Computed values

Ga2MgTe4 (R-3m, #166) | rVV10 | lowest zone-center optical phonon frequency (negative if imaginary) 24.72 cm⁻¹
Ga5In2As7 (R3m, #160) | r²SCAN | lowest zone-center optical phonon frequency (negative if imaginary) 31.29 cm⁻¹ | average κL at room temperature 18.45 W/m·K | lattice thermal conductivity perpendicular to the c axis at room temperature 21.14 W/m·K | c-axis component of the lattice thermal conductivity tensor at room temperature 13.05 W/m·K | average κL at room temperature (isotopically pure) 18.66 W/m·K
La4CuIn3 (Pmm2), -1% uniaxial strain along [010] | PBEsol | near-Fermi-level density of states (DOS, window half-width ≈ 0.2 eV) 1.077 states/eV per atom | elastic strain energy 0.245 meV atom⁻¹ | applied uniaxial stress (σ > 0 for tension) -0.242 GPa
ordered Sc0.75Al0.25N (Pm-3m, #221), (001) biaxial strain, ε = +4.5% | r²SCAN | elastic strain energy 52.35 meV atom⁻¹ | average of the two in-plane principal stresses (tension taken as positive) 15.76 GPa
BiPbPtO6 (P312, #149), (0001) biaxial strain, ε = +1.2% | PBEsol (remark: without LO-TO splitting) | highest optical phonon frequency at Γ 551 cm⁻¹
VB3 (R-3m, #166) | PET-MAD-S 1.6 (machine-learned potential) | lowest zone-center optical phonon frequency (negative if imaginary) 348.4 cm⁻¹
AlAu2Ca (P63/mmc, #194) | r²SCAN | density ρ 9.194 g cm⁻³ | nearest-neighbor distance averaged over all atoms 2.776 Å | unit-cell edge length a 4.464 Å | c-axis lattice parameter 9.651 Å | average nearest-neighbor distance at the 8-coordinate Ca site 3.100 Å
Al4GaSb3As2 (R3m, #160) | SevenNet-0 (machine-learned potential) (remark: without LO-TO splitting) | highest optical phonon frequency at Γ 319 cm⁻¹